When gaseous Me2C=CH2 (name: isobutene) is calculated with G0W0@ωB97X-D3(BJ)//ωB97X-D3(BJ) (remark: not checked against measurements), the binding energy of occupied level 9 counted down from the HOMO, degenerate levels counted once is 22.2 eV, the binding energy of occupied level 10 counted down from the HOMO, degenerate levels counted once is 22.7 eV and the binding energy of occupied level 11 counted down from the HOMO, degenerate levels counted once is 25.6 eV.
When an S atom (bonded to O) of intact adsorbed SOCl2 on clean (100) surface of TiN (areal coverage of 0.86 per square nanometer) is calculated with RPBE ΔSCF on r2SCAN+rVV10 geometries (remark: its lab check passed, but had no case like this; partly dissociated, with a bond stretched by over 18%; at best metastable, as a reacted form is lower), the S 2p3/2 core-level binding energy relative to EF (calibrated against one experimental peak) is 162.60 eV.
When the aqueous oxidation of the Ga-P bond of Ga(OH)2(H2O)-PH2 (a cluster model of GaP) by H2O2 with H3O⁺ (3 further explicit waters, etchant at 1 mol/L, its parts already together, multistep oxidation) is calculated with ωB97M-V/C-PCM//B3LYP-D4 (remark: this method missed its lab check; includes the metal's uptake of water; the metal may hold too few waters), the first-TS Gibbs energy measured from the separated reactants, 3 H transfers, 25 °C is 17.1 kJ/mol, the Gibbs free energy of Int-1 referenced to reactants at infinite separation, bond whole, no new group besides water on the metal, T = 25 °C is -36.0 kJ/mol, the TS2 free energy at 25 °C referenced to infinitely separated reactants (Ga-O bond forming, 2 H transfers) is 2.2 kJ/mol and the ΔG(separated reactants → Int2) at 25 °C, with the bond still intact and a new ligand other than water on the metal is -47.2 kJ/mol.
When the gas-phase abstraction Ti(CH3)2Cp2 + O → Ti(CH2)(CH3)Cp2 + OH is calculated with PW6B95-D3(BJ)//ωB97X-D3(BJ) (remark: the same calculation in ωB97M-V missed its lab check on transition metals' reaction enthalpies), the ΔH_rxn at 298 K is -26.5 kJ/mol.
When electron-impact dissociative ionization of gaseous BCl2(hfac) to neutral BCl2 and a rearranged hfac⁺ cation, with 2 electrons leaving (hfac: hexafluoroacetylacetonato) is calculated with PBE0-D3(BJ)//ωB97X-D3(BJ) (remark: not checked against measurements), the minimum energy thermochemically required for the reaction at 0 K is 15.44 eV.
When Si-O hydrolysis in Si(NH2)(OH)2-OSiH3 (SiON cluster model, aqueous, H3PO4-assisted) (with 3 extra explicit water molecules and 1 M etchant, via an associative route) is calculated with ωB97M-V/SMD//B3LYP-D4 (remark: this method missed its lab check; no saddle was found, so a constrained structure stands in for it), the Gibbs free energy of TS3 (Si-O bond cleavage and H transfer) relative to the separated reactants at 25 °C is 32.6 kJ/mol.
When the reaction Ga* + F* + HNMe2(g) → Ga(NMe2)* + HF(g) at a top Ga atom (originally bonded to 3 N and 3 F) on (0001) surface of GaN with an F : top-Ga ratio of 3 : 4 (simulation cell with a 1.40 nm² cross-section parallel to the surface) is calculated with r2SCAN+rVV10 (remark: not checked against measurements; the polar slab has an unscreened field), the ligand uptake energy (negative = exothermic) is -0.07 eV.
We ran DFT-r2SCAN on an O atom (bonded to 3 Ga; 3.72 Å from the defect) at an O vacancy with one H 3.7 Å away (charge -1; as H on metal; the missing O was bonded to 1 In and 2 Ga; the metals nearest to the vacant site are In at 1.5 Å, In at 2.0 Å, In at 2.4 Å, In at 3.3 Å and Ga at 3.3 Å) in amorphous oxide of In and Ga in the atomic ratio 1:1 (remark: such values missed their lab check; a learned potential made the glass; it may ionize in a larger cell; metals trap two of the electrons, and in HSE06 such forms are almost never as stable as charge +1) and found that its C_Q(¹⁷O) is 5.77 MHz and its EFG asymmetry parameter η is 0.53.
We ran rev-vdW-DF2 on the CH3CH2I* → CH3CHI* + H* step on the (0001) facet of Ru precovered with 0.6 p-cymene per nm² (1.59 nm² cell, cymene: p-cymene) (remark: this method missed its lab check on clean surfaces' barriers; only an estimate, as no saddle converged; the clean surface's cell may differ in width; the clean surface's value is doubtful; further bonds break past the saddle; the top lies below the separated reactants or products) and found that its change in apparent activation energy relative to the clean surface, both measured from the gas phase is 0.36 eV.
We ran r2SCAN+rVV10 on F_N at the 180° domain wall parallel to (21-30) in hexagonal wurtzite GaN (IDB* domain wall, kink-to-kink distance 2½ cells, step carried by the kinks already present, charge state q = +2, planar defect density of 1 per 87 Å² of wall) (remark: not checked against measurements; uncorrected for its images' field, which can attract the wall) and found that its barrier to the wall stepping through the defect in the more favourable direction is 0.692 eV, its energy barrier for the domain wall to step through the defect in the harder direction is 0.698 eV, its overall activation energy for the domain wall to cross the defect, easier direction is 1.498 eV and its ΔE_barrier for the DW to pass the defect, overall, harder direction is 1.590 eV.
We ran optB88-vdW on rev-vdW-DF2 geometries on an ordered monolayer of the carboxylic acid C13H23F3O2 (R-COOH → RCOO* + ½ H2, R = 12,12,12-trifluorododecyl) on bare Co(0001) (remark: this kind of calculation missed its lab check) and found that its optimal packing density among 3.17, 3.81 and 4.76 (lowest energy per molecule) is 4.76 molecules/nm².
We ran r2SCAN+rVV10 on one Pb atom on a substrate-free 1T-TiS2 single layer with an isolated S vacancy in the upper atomic plane of S (at its adsorption site for approach from above, sheet supercell of 47 atoms) and found that its φ on the metal-atom side is 5.30 eV.
When the reaction Co(iPr-dad)2* → Co(iPr-dad)* + iPr-dad* on Si-terminated CoSi2(111) precovered with 16.1 Si per nm² (1.49 nm² cell, iPr-dad: 1,4-diisopropyl-1,4-diazabutadiene) is calculated with rev-vdW-DF2 (remark: this method missed its lab check on clean surfaces' barriers; the surface itself rearranges; only an estimate, as no saddle converged), the energy barrier for the surface reaction from the adsorbed initial state is 1.59 eV and the energy of the activated complex relative to the reactant in the gas phase is -0.01 eV.
When Si on B's site next to interstitial H in cubic BAs in F-43m (charge 0, C3v symmetry) is calculated with RPBE at r2SCAN's lattice, the H–Si bond length at the defect (64-site supercell, single k-point) is 1.544 Å.
When an O atom (bonded to 2 In and 2 Zn at 1.92 to 2.12 Å) in amorphous oxide with a metal composition of In:Ga:Zn = 2:1:3 (quenched structure 3, no defects) is calculated with LAK on r2SCAN geometries (remark: such values missed their lab check; a learned potential made the glass), the C_Q(¹⁷O) is 3.60 MHz.
When the gas-phase ligand exchange RhCl3 + SiH2I2 → RhCl2I + SiH2ClI is calculated with PBE0-D3(BJ)//ωB97X-D3(BJ) (remark: not checked against measurements; a ground state's spin is unsure), the ΔH_rxn at 298 K is -82.0 kJ/mol.
We ran optB88-vdW//rev-vdW-DF2 on O transfer to the surface (MoO2Br2* → MoOBr2* + O*) on the Si-terminated (112) slab of tetragonal MoSi2 with a preadsorbed Br layer of 6.5 atoms nm⁻² (1.24 nm² of surface per periodic cell) (remark: the same calculation in rev-vdW-DF2 missed its lab check on clean surfaces' barriers; the layer has a lower arrangement that the search missed; the saddle has no imaginary mode on a rigid slab; the surface itself rearranges) and found that its energy of the activated complex relative to the reactant in the gas phase is -0.90 eV and its change in apparent activation energy relative to the clean surface, both measured from the gas phase is 1.83 eV.
We ran LC-ωPBE-D3(BJ)/SMD//B3LYP-D4 on the reaction SiF2(NH2)(NHSiH3) + H2O2 → SiH3(NH2) + SiF2(NH2)(OOH) in aqueous solution (1 M undissociated species in pure water, implicit solvent only) (remark: checked against only a few measurements) and found that its reaction free energy at 25 °C is 4.7 kJ/mol.
We ran RPBE + harmonic transition-state theory on rescaled r2SCAN geometries and vibrations on diffusion of interstitial C in hexagonal HfB2 in P6/mmm (along the fastest diffusion direction, in the (001) plane) (remark: not checked against measurements; most of the impurity would be trapped at vacancies, so a measured diffusivity would be lower) and found that its log10 diffusivity (m²/s, T = 100 °C) is -23.5, its log10 diffusivity (m²/s, T = 400 °C) is -15.8, its log10 diffusivity (m²/s, T = 800 °C) is -12.3, its diffusion Ea (local Arrhenius slope, 400 °C) is 1.27 eV and its base-10 logarithm of the Arrhenius prefactor for diffusion in m²/s at 400 °C is -6.3.
When a substitutional H impurity at the P site (H_P) in cubic InAl3P4 in P-43m (alloy with ordered site occupancies) is calculated with r2SCAN with HSE06 band edges (remark: the host's gap may be too narrow), the ε(2+/0) − Ev is 0.98 eV, the Ec − ε(2+/0) is 1.42 eV, the ε(0/1-) − Ev is 2.11 eV and the Ec − ε(0/1-) is 0.30 eV.
When Ga_Ta substitutional defect in amorphous Ni50Ta50 (site average) is calculated with DFT-r2SCAN (remark: not checked against measurements; a learned potential made the glass; only 2 sites gave a value), the E_f of the substitutional defect relative to bulk Ga and bulk Ta is -0.64 eV.
When the reaction Ir(MeCp)(cod)* → Ir(cyclo[C(CH2)CHCHCHCH])(cod)* + H* on Ir(111) precovered with 3.7 NH per nm² (1.61 nm² cell, cod: 1,5-cyclooctadiene) is calculated with RPBE//rev-vdW-DF2 (remark: the layer has a lower arrangement that the search missed; the search may have missed a lower arrangement of the layer; the reactant is unbound in this method, so this means little), the energy barrier for the surface reaction from the adsorbed initial state is 1.63 eV.
When the N-terminated rock-salt TaN(111) / fcc Ir(111) junction (listed from the bottom up, matched at 3:4 surface cells, strained by up to 0.5%, each crystal's close-packed rows turned from the last one's by 30°) is calculated with PBEsol + SOC + Landauer transport (remark: the same calculation in r2SCAN missed its lab check on sharp joins of pure metals; an idealized interface; a layer is distorted or partly rebuilt), the resistance-area product is 7.23 fΩ m², the ⟨R⟩ for electrons incident from the bottom TaN is 91.9 %, the average electron reflection coefficient, incident from the top Ir is 93.0 % and the Landauer G/A is 0.1280 ×10¹⁵ S/m².
We ran r2SCAN on r2SCAN+rVV10 geometries on a C atom (in C2H6ClO3Si; bonded to 3 H and O) of the adsorbed product of the step O-SiMe2Cl* + O3 → O-SiMeCl(OOOMe)* (earlier: SiMe2Cl2 binds at O-H and loses Cl as HCl) on α-cristobalite SiO2(101) with 4.9 single silanols per nm² (coverage 0.61 per nm²) (remark: the product may have lower forms) and found that its initial-state Bader charge of C (no core hole) is 0.51 e, its Bader charge of C with the core hole (hole charge included) is -0.59 e and its adsorbate's uptake of Bader electrons in response to core ionisation (overstates the charge transfer) is 0.06.
When the etch step (*Ge)2SiCl2 + H(g) → (*Ge)SiHCl2 + *Ge• (H• breaking the Si-Ge back bond, from the Si side; once the site has reacted with 1 Cl2) on Si0.5Ge0.5(100)-(2×1), with one Cl on each dimer atom (at a site with one Si that starts bonded to Cl at 2.03, Cl at 2.09, Ge at 2.37 and Ge at 2.43 Å, whose 2.43 Å bond breaks, 1.22 nm² cell) is calculated with transition-state theory on rev-vdW-DF2//r2SCAN+rVV10 (remark: r2SCAN+rVV10 missed its lab check on barriers; a lower path may exist; for an etchant aimed at that atom, though a free one may go elsewhere; includes the strain of a crowded layer; one random arrangement of the alloy; semilocal DFT tends to lower or remove radicals' barriers; the saddle may be that of another motion), the log10(r/s⁻¹) for barrier crossing per vacant site from the gas at 1 Torr and 25 °C is 5.2, the log10(r/s⁻¹) for barrier crossing per vacant site from the gas at 1 Torr and 250 °C is 5.2 and the log10(r/s⁻¹) for barrier crossing per vacant site from the gas at 1 Torr and 600 °C is 5.2.
We ran r2SCAN ΔSCF on r2SCAN+rVV10 geometries on a surface Ti atom (bonded to 7 Si, and to 5 C of the adsorbate; 0.5 Å above the adsorbate-free surface's top heavy atom) beside reacted HfCp(NMe2)3 (split into C6H18HfN3 (on Si and Ti) and C5H5 (on Ti)) on pristine C54 TiSi2(001) (areal coverage of 0.64 per square nanometer) (remark: its lab check passed, but had no case like this; the thin slab distorts; the surface is metastable, as it has a lower form; its calibration, in a metal, may not carry over; other products may be lower) and found that its Ti 2p3/2 core-level binding energy relative to EF (calibrated against one experimental peak) is 454.18 eV.
We ran DFT-r2SCAN on a substitutional Li impurity at the Nb site (Li_Nb) in hexagonal NbB2 in P6/mmm and found that its Bader charge on Li is 0.88 e, its Li magnetic moment is 0 μ_B, its Ω_rel is -2.8 Å³, its shortest Li-B interatomic distance is 2.41 Å and its shortest Li-Nb interatomic distance is 3.09 Å.
When an O atom (neighbours Ga at 1.96 Å (which has 3 O), Ga at 2.04 Å (5 O), In at 2.16 Å (5 O), Zn at 2.32 Å (5 O), Zn at 2.47 Å (4 O); 2.73 Å from the defect) at an O vacancy holding one H (charge 0; as H on metal; the missing O was bonded to 3 In and 1 Zn; nearest metals Zn at 1.8 Å, In at 2.2 Å, In at 2.4 Å, In at 2.6 Å and Zn at 3.0 Å) in amorphous InGaZnO4 is calculated with HSE06 on r2SCAN geometries (remark: not checked against measurements; a learned potential made the glass; it may ionize in a larger cell; this form is never the stable one in HSE06), the A_iso(¹⁷O) is -95.0 MHz, the ¹⁷O hyperfine tensor eigenvalue closest to zero is -85.0 MHz, the ¹⁷O hyperfine coupling Ayy (intermediate-magnitude principal value) is -85.0 MHz and the ¹⁷O hyperfine coupling Azz (largest-magnitude principal value) is -115 MHz.
We ran DFT-r2SCAN on the Mg–Mg complex (Mg_B–Mg_B) in h-BN in P6_3/mmc (at the experimental lattice parameters, charge state -2) (remark: such values missed their lab check) and found that its N 1s binding energy shift from the defect-free crystal in the initial-state approximation, for one atom 3.1 Å from the defect centre (lower value of 2 site types at this distance) is -3.47 eV, its initial-state ΔEB(N 1s) w.r.t. perfect crystal (one atom at r = 3.1 Å from defect center, higher-valued of 2 site types at this r) is -1.71 eV and its initial-state N 1s BE shift vs. pristine bulk (one atom, 3.6 Å from defect center) is -2.00 eV.
We ran optB88-vdW//rev-vdW-DF2 on the reaction Rh(cod)(Cp)* → Rh(Cp)* + cod* on Rh(111) precovered with 7.6 CO per nm² (1.57 nm² cell, cod: 1,5-cyclooctadiene) (remark: the same calculation in rev-vdW-DF2 missed its lab check on clean surfaces' barriers; the barrier may be too high, as the path starts above the reactants' lowest state; DFT didn't follow the whole path; the clean surface's value is doubtful) and found that its change in apparent activation energy relative to the clean surface, both measured from the gas phase is -0.44 eV.
We ran transition-state theory on PBEsol on a single W adatom on Al(111) under 1.5% of biaxial compression (remark: not checked against measurements; the adatom is metastable, as it's lower once it enters or rearranges the surface; the prefactor is assumed, and may be tenfold off) and found that its jump rate per path along the easiest diffusion direction at 25 °C is 3.8e+10 s⁻¹ and its jump rate per path along the easiest diffusion direction at 100 °C is 1.3e+11 s⁻¹.
When the reaction HfCp2Cl2(g) + 15/8 SiH3Cl(g) → HfSi(s) + 13/8 CpH(g) + 7/8 SiCl2(g) + 15/16 C2H4(g) + 17/8 HCl(g) is calculated with rev-vdW-DF2 (remark: this method missed its lab check, putting depositions too far uphill), the reaction energy without zero-point or thermal corrections is 4.65 eV, the Gibbs free energy change at 200 °C for gaseous reactants and products each at 1 bar is 2.74 eV, the Gibbs free energy change at 300 °C for gaseous reactants and products each at 1 bar is 2.33 eV and the Gibbs free energy change at 400 °C for gaseous reactants and products each at 1 bar is 1.94 eV.